| crystal | system | theory | maximum PM-phase persistent d-shell moment [μ_B] | largest instantaneous d-shell moment m_inst [μ_B] |
|---|---|---|---|---|
| eta-carbide-type Ni2OTi4 | point defect F_O, site fraction 1/4 | PBEsol+DMFT | 0.398 | 1.661 |